DFT results

Crystal	Space group	Case	Method	Remark	Result
SiC	P63mc	interstitial H at the Si core of the basal 90° Shockley partial, 4H polytype, Burgers vector 1/3⟨1-100⟩, line along ⟨11-20⟩, glide plane (0001), core structure: glide set, with the double-period reconstruction, one defect per 12.3 Å of line	DFT-r2SCAN	not checked against measurements	transition level above the bulk valence band (+1/-1, at the core) 1.72 eV; transition level above the bulk valence band (+1/-1, in the bulk) 1.35 eV
oxygen interstitial (O_i) in amorphous In-Ga oxide with In:Ga = 2:1	-	site whose q = 0 relaxed structure is a peroxide, In–O distances 2.14 and 2.15 Å to one O and 2.27, 2.28 and 2.63 Å to its partner	DFT-r2SCAN	a learned potential made the glass; not checked against measurements, and a related check on crystals missed; a single hole may be bound too weakly; one site in one model; includes a lasting rearrangement of the glass; a lower form of another sort isn't counted	effective correlation energy U -0.93 eV
polar orthorhombic (Pca21) HfO2 with Ca on 3.12% of the cation sites, compensating vacancies on 1.56% of the O sites and uncompensated vacancies on 1.56% of the O sites	-	stress-free, one quasi-random Hf31CaO62 cell, uniform polarization reversal with the polar and spacer layers swapping roles	HSE06 on r²SCAN+rVV10 geometries	-	calculated band gap (at the transition state) 2.51 eV
gas-phase ion-pair process e⁻ + Sn(SH)<sub>4</sub> → Sn(SH)<sub>3</sub>⁺ + SH⁻ + e⁻	-	-	ωB97M-V//ωB97X-D3(BJ)	not checked against measurements	thermochemical threshold energy at 0 K 7.82 eV
amorphous HfO2 between TiN(001) electrodes with 5.2 more O per nm²	-	Ti atom (bonded to 1 C at 1.99 Å and 5 N at 2.09 to 2.32 Å; bonded to the added C; 2.0 Å into the electrode from the electrode's outer plane) at interstitial C (in the electrode's outer plane) in a stack	PBEsol ΔSCF on r²SCAN geometries	atoms' shifts narrowly missed their lab check; one small model of the interface; the stack has a lower, rebuilt form; includes a wider rearrangement of the stack; atoms move off their sites	core-level Ti 2p binding-energy shift (relative to the same atom without the defect) -0.19 eV; initial-state part of the Ti 2p shift (relative to the same atom without the defect) -0.37 eV; final-state (screening) part of the Ti 2p shift (relative to the same atom without the defect) 0.18 eV
YAl in amorphous form	-	melted and then quenched	DFT-PBEsol	even the perfect host changes shape in PBEsol, so it may not keep this structure; a learned potential made the glass	typical distance from Al to the nearest Al 2.67 Å; typical distance from Al to the nearest Y 2.97 Å; typical distance from Y to the nearest Y 3.37 Å
wurtzite aluminum nitride	-	As atom occupying a N lattice site (As<sub>N</sub>), direction-averaged value for charge-neutral defects	HSE06 (partly with r²SCAN force constants) + T-matrix and Boltzmann transport	the same calculation in r2SCAN missed its lab check	threshold defect concentration (lowering the lattice thermal conductivity at 300 K by 10%) 2.8e+18 cm⁻³; threshold defect concentration (lowering the lattice thermal conductivity at 300 K by 50%) 5.3e+19 cm⁻³
Co native oxide surface model: wurtzite CoO(0001), 5.7 OH/nm², all bridging	-	HfCl4 adsorbed on a full inhibitor layer of butanethiol (bound by BuSH + OH* → C4H9S* + H2O; 5.7 per nm²), less one molecule per cell,, surface cell area 1.40 nm²	transition-state theory on HSE06-D3(BJ)//r²SCAN+rVV10	not checked against measurements; with estimated vibrations	Arrhenius activation energy of molecular desorption (250 °C) 1.06 eV; log10 of the rate constant of molecular desorption in s⁻¹ (150 °C) 4.1; log10 of the rate constant of molecular desorption in s⁻¹ (250 °C) 6.5; log10 of the rate constant of molecular desorption in s⁻¹ (350 °C) 8.2